near-interface V_As plus N for Al2O3 on Ga-terminated GaAs(001), GaAs side, 1.7 Å from interface 1, i.e. the upper (001) face of GaAs with cation termination meeting Al2O3 by HISS (remark: one site in one model; includes a wider rearrangement of the stack; not checked against measurements) -> binding energy Eb referenced to an isolated N atom, positive for a bound state, with the defect charge unchanged at -1 5.35 eV
O vacancy with added N near the amorphous Al2O3/amorphous InGaZnO4 interface, 6.6 Å into the a-InGaZnO4 from interface 2 by hybrid DFT (HSE06) (remark: one site in one model; a lower structure may be missing; includes a wider rearrangement of the stack; an unsure charge correction; its depth differs with its charge; not checked against measurements) -> binding energy Eb referenced to an isolated N atom, positive for a bound state, with the defect charge unchanged at +2 1.82 eV
an O vacancy with added N near the interface of monoclinic HfO2(001) on amorphous SiO2, 2.5 Å into the monoclinic HfO2 from interface 1 by HISS (remark: one site in one model; not checked against measurements) -> binding energy Eb referenced to an isolated N atom, positive for a bound state, with the defect charge unchanged at +2 1.96 eV, binding energy Eb referenced to an isolated N atom, positive for a bound state, with the defect charge unchanged at +1 3.66 eV, binding energy Eb referenced to an isolated N atom, positive for a bound state, with the defect charge unchanged at 0 5.42 eV, binding energy Eb referenced to an isolated N atom, positive for a bound state, with the defect charge unchanged at -1 9.23 eV, binding energy (positive if bound) relative to a free N atom (Fermi level at mid-gap of monoclinic HfO2) 4.92 eV, binding energy (positive if bound) relative to a free N atom (Fermi level at the CBM of monoclinic HfO2) 9.01 eV
O vacancy with added N near the amorphous Al2O3/amorphous InGaZn4O7 interface, 0.2 Å into the a-Al2O3 from interface 1 by HISS (remark: one site in one model; includes a wider rearrangement of the stack; not checked against measurements) -> binding energy Eb referenced to an isolated N atom, positive for a bound state, with the defect charge unchanged at 0 5.08 eV
V_O–N complex near the a-SiO2/a-InGaZnO4 interface, model 2, 1.2 Å into the a-InGaZnO4 from interface 1 by hybrid DFT (HSE06) (remark: one site in one model; the defect moves or rebonds away from this site; a nearby site is lower; a lower state of another sort isn't counted; a lower structure may be missing; its depth differs with its charge; not checked against measurements) -> binding energy Eb referenced to an isolated N atom, positive for a bound state, with the defect charge unchanged at +2 1.53 eV
an O vacancy with added N near the interface of orthorhombic Hf0.5Zr0.5O2(100) on amorphous Al2O3, 0.7 Å into the amorphous Al2O3 from interface 1 by HISS (remark: one site in one model; the defect moves or rebonds away from this site; includes a wider rearrangement of the stack; not checked against measurements) -> binding energy Eb referenced to an isolated N atom, positive for a bound state, with the defect charge unchanged at +1 3.83 eV
O vacancy with added N near the amorphous HfO2/amorphous Al2O3 interface, 0.1 Å into the a-Al2O3 from interface 1 by DFT (r2SCAN) (remark: one site in one model; not checked against measurements) -> binding energy Eb referenced to an isolated N atom, positive for a bound state, with the defect charge unchanged at 0 6.72 eV
nitrogen–oxygen-vacancy complex in the vicinity of the Ge(001)–Al2O3 interface, 0.4 Å deep in a-Al2O3 from interface 1 (top (001) surface of Ge) by HISS (remark: one site in one model; includes a wider rearrangement of the stack; the carrier is trapped on other atoms nearby; its rebonding leaves an atom further out short of a bond; not checked against measurements) -> binding energy Eb referenced to an isolated N atom, positive for a bound state, with the defect charge unchanged at -1 6.02 eV